Computed values

| compound | symmetry | system | theory | remark | result |
|---|---|---|---|---|---|
| InP | F-43m | Mn substituting for In at the (110) antiphase boundary, with an in-plane translation away from the ideal structure, q = -1 | HSE06 on r2SCAN geometries | not checked against measurements | ΔE_seg (site adjacent to the fault plane, nearest position, negative = segregation favored) 0.400 eV; ΔE_seg (most favorable site near the fault, negative = segregation favored) -0.060 eV |
| [Ca(H2PO4)(H2O)7]+ in aqueous media | - | dodecahedral, singlet, ligand bound by 1 phosphoryl O, protonated at phosphoryl O ×2; ligand, in any protonation state: phosphate | B3LYP-D4/C-PCM with 12 explicit outer waters | - | mean Ca–O_phosphoryl distance 2.330 Å; mean Ca–O(water) bond distance 2.544 Å; number of hydrogen bonds donated to outer-sphere water molecules 12; number of HOH···solute hydrogen bonds from the outer waters 7 |